DFT results

- Se site substituted by CH in free-standing 2D 1T-SnSe$_{2}$: dielectric-dependent range-separated hybrid r2SCAN (remark: such values missed their lab check) transition level above valence band (+1/-1) 1.15 eV, transition level below conduction band (+1/-1) 1.21 eV, transition level relative to the vacuum level (+1/-1) -5.89 eV
- cubic diamond (C), C-Ge pair (C$_{i}$–Ge$_{C}$), charge +1, C1 but nearly Cs symmetry, local vibrational mode: the 2nd highest of 3 found about its light atoms: DFT-r2SCAN share of the mode's kinetic energy (on the defect's C) 0.47, share of the mode's kinetic energy (on a C 1.35 Å from the defect's C) 0.29, share of the mode's kinetic energy (on a C 1.39 Å from the defect's C) 0.14, share of the mode's kinetic energy (on a C 1.30 Å from the defect's C) 0.07, angle of the motion from a ⟨111⟩ direction (for the defect's C) 15 degrees
- elementary step RuCl4(ads) → RuCl3(ads) + Cl(ads) on CsCl-structured RuSi(110) terminated by both Ru and Si, at CH3 precoverage of 7.2 nm⁻², A = 0.97 nm²: harmonic transition-state theory on r2SCAN+rVV10//rev-vdW-DF2 (remark: the same calculation in rev-vdW-DF2 missed its lab check on clean surfaces' barriers; the saddle has no imaginary mode on a rigid slab; the surface itself rearranges; the layer rearranges into a higher form than its reference, and a lower one may exist; may be too fast, as any rise to the separated fragments isn't counted; may be bound too weakly, as this method favours another spin) log10 of the reaction probability per collision from the gas (300 °C, if the layer doesn't block it) 0.0
- SiO$_{2}$ on the (0001) and (000-1) surfaces of 4H-SiC, Si atom (bonded to 3 C at 1.82 to 1.83 Å; 2.1 Å from the defect's centre; 6.1 Å into the 4H-SiC from the interface at the C face (000-1) of 4H-SiC) at a C vacancy (charge +2; 6.4 Å into the 4H-SiC from the interface at the Si face (0001) of 4H-SiC) in a stack: HSE06 ΔSCF (remark: atoms' shifts narrowly missed their lab check; one small model of the interface; the frozen core made Si's shifts 12% too large in test molecules) core-level Si 2p binding-energy shift (relative to the mean line inside the 4H-SiC without the defect) 1.23 eV
- initially bare α-Al2O3(0001), after replacing 7.3 O per nm² by S, 1.37 nm² cell: r2SCAN+rVV10 (remark: a rebuilt layer, which a real surface needn't reach; from a provisional projection) mean S-Al ICOHP (added S bonded to 3 Al) -4.89 eV, mean S-Al bond order ICOBI (added S bonded to 3 Al) 0.68
- *CH$_{3}$CH$_{2}$CH$_{2}$CH$_{3}$ → *CH$_{3}$CH$_{2}$CH$_{2}$CH$_{2}$ + *H on Ni$_{2}$Al$_{3}$(10-11) (Al-terminated): harmonic transition-state theory on r2SCAN+rVV10//rev-vdW-DF2 (remark: the same calculation in rev-vdW-DF2 missed its lab check on barriers) log10 of the forward rate constant in s⁻¹ (200 °C) 0.5, log10 of the forward rate constant in s⁻¹ (300 °C) 2.5, log10 of the forward rate constant in s⁻¹ (400 °C) 3.9, log10 of the backward rate constant in s⁻¹ (300 °C, per site at unit coverages) -1.4, log10 of the reaction probability per collision from the gas (300 °C) -9.5
- amorphous Ga-Zn oxide (Ga:Zn = 1:5), O atom (bonded to 1 Ga and 2 Zn; 3.27 Å from the defect) at interstitial H (charge +1; as a hydroxyl; nearest metals Zn at 2.4 Å, Zn at 2.5 Å, Zn at 2.5 Å, Zn at 2.6 Å and Zn at 2.8 Å): DFT-r2SCAN (remark: such values missed their lab check; a learned potential made the glass; includes a lasting rearrangement of the glass) quadrupole coupling C_Q of ¹⁷O 3.67 MHz, field-gradient asymmetry η 0.39
- Si(100)-(2×1) with two H atoms per dimer, one at each end, surface Si atom (bonded to 3 Si, and to Sb of the adsorbate; level with the adsorbate-free surface's top heavy atom) beside the adsorbed product of the step Si-H* + Sb(OEt)3 → Si-Sb(OEt)2* + EtOH, coverage 0.85 per nm²: r2SCAN ΔSCF on r2SCAN+rVV10 geometries (remark: its lab check passed, but had no case like this; the product may have lower forms) initial-state part of the Si 2p3/2 shift (relative to the substrate's own line) 0.00 eV
- cubic Y$_{2}$O$_{3}$ (Ia-3), Y-site Ir, on the 8a site with 6 O neighbours at a mean 2.28 Å: DFT-r2SCAN (remark: the spin is unsure) unpaired electrons (charge -4) 0.0
- isolated Mn adatom on Rh(110): DFT-PBEsol (remark: the same calculation in r2SCAN+rVV10 missed its lab check on barriers) hopping diffusion barrier in the easiest direction 0.372 eV, hopping diffusion barrier in the second easiest direction 1.371 eV, barrier for exchange with a surface atom 0.776 eV
- bixbyite In2O3 (Ia-3), F on O's site next to a vacancy of In, on the In site with 6 O neighbours at a mean 2.19 Å, net spin 2 μB at charge +2 and 1 μB at charge +1: HSE06 + one-dimensional multiphonon theory (remark: the same atoms are lower as another defect; the carrier changes its orbital on the way; other routes probably dominate; such values missed their lab check badly, and real capture can be far faster) direct multiphonon capture cross-section at 300 K (electron capture at charge +2) 3.1e-16 cm², direct multiphonon capture cross-section at 150 K (electron capture at charge +2) 8.3e-17 cm², direct multiphonon capture cross-section at 450 K (electron capture at charge +2) 7.9e-16 cm², direct multiphonon capture coefficient at 300 K (electron capture at charge +2) 7.7e-09 cm³/s, activation energy of the capture cross-section near 300 K (electron capture at charge +2) 0.06 eV
- amorphous SiO$_{2}$ with 1.4 free OH groups per square nanometre, ligand transfer O* + BF3 → O-BF2* + F*, which hands F to a top Si atom (originally bonded to 4 O), 1.45 nm² cell: r2SCAN+rVV10 (remark: one patch of a glass that a learned potential made; the site is in a strained three-membered ring; the surface is metastable, as it has a lower form) length of the new F-Si bond in the product 1.60 Å, length of the new B-O bond in the product 1.34 Å